Computed values

* tin tungsten oxide SnWO₅ [Pm, monoclinic], at 5 GPa: r2SCAN cell volume per atom 12.4 Å³/atom
* thiospinel iron indium sulfide, +1.2% uniaxial strain along [001]: PET-OMat-S (machine-learned potential) cell volume per atom 21.8 Å³/atom